Simulation summary

At the GGA-PBEsol level, Bi$_{3}$Ga$_{2}$AlCs$_{3}$H$_{3}$ [No. 146] shows a v$_{t}$ (polycrystal) of 1.530 km s⁻¹ and a Debye temperature Θ$_{D}$ from the average sound velocity of 164.6 K. According to PET-MAD-S 1.6+D3(BJ) (machine-learned potential), the (11-20) surface of ZnCN$_{2}$ [No. 166] (film thickness 9.7 Å) has a surface energy of 0.63 J m-2. According to r2SCAN meta-GGA, BeNa2SnSe4 [I-42m] has a m$_{e}$* of 0.23 m0. At the MACE-MPA-0 (machine-learned potential) level, the cadmium magnesium oxide CdMgO$_{2}$ [No. 1] shows a mean atomic volume of 14.4 Å³ per atom. At the mTASK level, the sodium selenide NaSe [No. 194] shows a m$_{e}$* of 0.51 m0. At the MACE-MPA-0 (machine-learned potential) level, GaAlCu$_{2}$SeTe$_{3}$ [No. 8] shows a mean atomic volume of 26.9 Å³ per atom. At the GGA-PBEsol level, Zr2Nb2C3 [R3m] shows a density of states within about 0.4 eV of the Fermi energy of 0.486 states/eV per atom. At the vdW-DF3-opt1 level, a thin (110)-oriented layer of NbRhAl$_{2}$ intermetallic (ca. 8 Å thick, in the ordered crystal's own setting) shows an E$_{vac}$ − E$_{F}$ of 4.54 eV. According to HSE06 hybrid DFT, GeSi$_{8}$C [No. 44] has a density of states within about 0.4 eV of the Fermi energy of 0.017 states/eV per atom. At the DD-PBE0 level, a neutral scandium-on-indium antisite (site 2 of 2) in scandium indium aluminum nitride Sc$_{5}$In$_{2}$AlN$_{8}$ [No. 10] (32 atoms per supercell) shows a theoretical maximum gap around the Fermi energy of 1.808 eV and a theoretical energy of the lowest unoccupied state relative to the highest occupied state of 1.808 eV. According to mBJ, zinc-blende HgSe has a theoretical energy of the lowest unoccupied state relative to the highest occupied state of 0.025 eV. At the WC level, a thin (10-10)-oriented layer of scandium nickel aluminum silicide Sc$_{3}$NiAl$_{3}$Si$_{2}$ (about 11 Å thick, orientation given in the ordered crystal's axes, with magnesium in place of the outermost scandium) shows a density of states within about 0.2 eV of the Fermi energy of 0.455 states/eV per atom. At the r²SCAN+rVV10 level, a 2D form of zirconium rhenium sulfide ZrReS$_{4}$ [No. 12] (1L) shows a cleavage energy of 0.36 J m-2. According to GGA-PBEsol, a neutral native scandium interstitial in Sc$_{3}$As$_{2}$Te [No. 139] (30 atoms per supercell) has a density of states within about 0.4 eV of the Fermi energy of 0.523 states/eV per atom. According to HSE06 hybrid DFT, a neutral tin vacancy in CaIrSn intermetallic [No. 157] (27-atom supercell, referenced to the pure elements) (remark: doubtful: it includes the strain energy of another functional's geometry) has a formation enthalpy of 2.60 eV. According to SG4, the (010) surface of palladium boride Pd$_{2}$B [No. 58] (film thickness 10.2 Å) has a density of states within about 0.2 eV of the Fermi energy of 0.293 states/eV per atom.